crystal	case	theory	remark	harmonic frequency ω of the band's lowest-frequency mode [cm^-1]	highest harmonic frequency in the band [cm^-1]
amorphous SiO2 with 4.1 OH per nm²	band of the Si-O stretch of O bonded to Mo and Si (mixed with the Si-O stretch of OH bonded to Si; 2 modes per cell) at the reacting site after the step O-H* + (O)2MoCl3* → (O)3MoCl2* + HCl (earlier: MoCl5 binds at O-H and loses Cl as HCl, then the grafted group loses Cl as HCl to another O-H), 1.5 nm² cell	r2SCAN+rVV10	such values missed their lab check in r2SCAN+rVV10; one small patch, and a learned potential made the glass; the product may have lower forms	941	950
H-terminated Si(100)-(2×1) (one H per dimer atom)	band of the bend of CH bonded to two C and Ru (the 4th highest in wavenumber of 5 such; 4 modes per cell) at the reacting site after the step Si-H* + Ru(EtCp)(dmpd) → Si-Ru(EtCp)* + Hdmpd (dmpd = 2,4-dimethylpentadienyl), lateral cell size 1.2 nm²	r2SCAN+rVV10	the product may have lower forms	853	907